Calculated properties

We ran HSE06 on AgCl$_{3}$InLi (Imm2) (remark: doubtful: it includes the strain energy of another functional's geometry) and found that its mixing energy relative to Li$_{2}$InCl$_{3}$ and Ag$_{2}$InCl$_{3}$ in the Immm structure is 3.373 meV atom⁻¹.